Computed values

According to DFT-PBEsol, Fe2AgGa3 (P4/mmm, tetragonal) (ferromagnetic) has an average DOS within approximately ±0.4 eV of the Fermi level of 0.811 states/eV per atom, a spin polarization near EF of -33.43 % and a largest local magnetic moment (spin contribution) of 0.431 μB.